crystal, space group, case, theory, remark, mean phonon-defect scattering rate from the mass change alone (2 THz) [ns⁻¹], mean phonon-defect scattering rate from the mass change alone (3 THz) [ns⁻¹], mean phonon-defect scattering rate from the mass change alone (4 THz) [ns⁻¹], mean phonon-defect scattering rate from the mass change alone (6 THz) [ns⁻¹], mean phonon-defect scattering rate from the mass change alone (8 THz) [ns⁻¹], mean phonon-defect scattering rate from the mass change alone (12 THz) [ns⁻¹]
3C-SiC, F-43m, "Au on C's site, charge +2, 1 unpaired electron, no free-carrier scattering, 1e20 defects/cm³", r2SCAN + T-matrix and Boltzmann transport, "this method missed its lab check on dopants that give free carriers; leaves out scattering by the defect's spin or reorientation; rough, as its electronic state depends on the k-points; its structure depends on the supercell's size", 4.8, 68, 880, 130, 65, 79